DFT results

- Zn5Ga3 in P4/mmm, tetragonal: r2SCAN meta-GGA mean atomic volume 15 Å³/atom
- La2V2N3 in C2/m: r2SCAN meta-GGA number of 2p electrons per nitrogen atom in filled states 4.0, nitrogen 2p band centre (filled states only, Fermi level at zero) -4.38 eV
- Ca2IrSi2 in P4/mbm, tetragonal: r2SCAN meta-GGA wavelength of the reflectance dip 640 nm, reflectance at the dip 38 %
- NaPd3Si2 in Imm2: r2SCAN meta-GGA N(E_F) 0.20 per eV per atom
- PaMo4O12 in I4/mmm, tetragonal: r2SCAN meta-GGA Weiss constant θ -93 K
- Ti3CrIn2C2 in P3m1, trigonal: r2SCAN meta-GGA mean atomic volume 15 Å³/atom
- Ni2Pd3Au in P4/mmm: r2SCAN meta-GGA real part of the relative permittivity at 633 nm -12, ε_2 at 633 nm 19
- K3AgTe4 in Immm, orthorhombic: r²SCAN+rVV10 lightness in the CIE L*a*b* color space 67, color coordinate a* 12, b* value 15, metric chroma C*_ab 19